{"compound": "Zn₂SSe (11-20)", "space_group": "P3m1, #156", "system": "t_film = 9.6 Å", "method": "HSE06@PBE", "electron affinity [eV]": 3.12}